DFT results

Q: What does PBE give for Fe$_{4}$PdRu in Cmme ((2,2) superlattice)?
A: The spin polarization near E$_{F}$ is -15.40 % and the maximum local spin moment is 2.741 μB.

Task: estimate the PBEsol result for Co$_{2}$O$_{2}$SeTeZn$_{2}$ in P3m1 ((2,2) superlattice).
Answer: spin polarization near E$_{F}$ -77.80 % and maximum local spin moment 2.344 μB

Task: estimate the r2SCAN+rVV10 result for VGeSe4 in P-3m1 (1 + 1 superlattice).
Answer: spin polarization near E$_{F}$ 57.38 % and maximum local spin moment 1.393 μB

Q: What does PBE give for CoGe$_{2}$LaNi in P4/mmm ((2,2) superlattice)?
A: The spin polarization near E$_{F}$ is 5.99 %.

Q: What does PBE give for Al$_{4}$CoCu$_{2}$Ni in P4/mmm ((2,2) superlattice)?
A: The spin polarization near E$_{F}$ is -1.45 %.